Simulation summary

[PBE] GaAl3Sb4 (space group R3m, No. 160): volume = 30.2 Å³/atom